Calculated properties

With DFT-PBEsol, we obtain for the Be$_{Si}$ defect in beta-MoSi$_{2}$ (1 in every 18 substituted) a substitution energy E$_{sub}$ of 0.13 eV.
With MS-B86bl, we obtain for a two-dimensional crystal of Hf$_{2}$TiS$_{2}$Se$_{4}$ an ionization potential of 5.62 eV.
Calculations on a (11$\bar{2}$0)-oriented surface of Y$_{4}$SeS$_{2}$ (space group R$\bar{3}$m) (thickness t = 5.8 Å) with DFT-PBEsol yield a near-Fermi-level density of states (DOS, window half-width ≈ 0.2 eV) of 0.779 states/eV per atom.
Calculations on the (11-20) surface of Al4N3P (space group P3m1) (4.9 Å film) with DFT-PBEsol yield a theoretical bandgap energy of 1.40 eV.